Calculated properties

At the HSE06 level, O_i in baddeleyite-type hafnium(IV) oxide (charge -1, spin 1/2, about C1 symmetry, nucleus: Hf with 8 O at 2.05 to 2.37 Å, 2.35 Å from the atom with the most spin) (remark: this charge is never the stable one; the isotropic part lacks core polarization) shows a ¹⁷⁷Hf principal hyperfine coupling constant (smallest in magnitude) of -7.81 MHz, an intermediate-magnitude principal value of the ¹⁷⁷Hf hyperfine tensor of -8.42 MHz and a ¹⁷⁷Hf principal hyperfine coupling constant (largest in magnitude) of -8.60 MHz.
According to HSE06, Vac_Zr in ordered Hf0.5Zr0.5O2 (Pc) (polar orthorhombic phase, Hf and Zr in alternate (001) planes, charge -1, spin 1/2, about C1 symmetry, nucleus: Hf with 7 O at 2.05 to 2.32 Å, 4.18 Å from the atom with the most spin) (remark: the state is in doubt; the isotropic part lacks core polarization) has a ¹⁷⁷Hf principal hyperfine coupling constant (smallest in magnitude) of 0.85 MHz, an intermediate-magnitude principal value of the ¹⁷⁷Hf hyperfine tensor of 0.90 MHz and a ¹⁷⁷Hf principal hyperfine coupling constant (largest in magnitude) of 1.39 MHz.
According to HSE06, the (Vac_O–Vac_O) defect complex in hafnium(IV) silicate (HfSiO4) (I4_1/amd) (charge -3, spin 1/2, about C1 symmetry, nucleus: Hf with 6 O at 2.11 to 2.68 Å and 1 Hf at 3.06 Å, 3.06 Å from the atom with the most spin) (remark: hardly checked against measurements for such a metal; the orbital term is left out, and may be large; the isotropic part lacks core polarization) has a ¹⁷⁷Hf principal hyperfine coupling constant (smallest in magnitude) of 89.9 MHz, an intermediate-magnitude principal value of the ¹⁷⁷Hf hyperfine tensor of 93.0 MHz and a ¹⁷⁷Hf principal hyperfine coupling constant (largest in magnitude) of 117 MHz.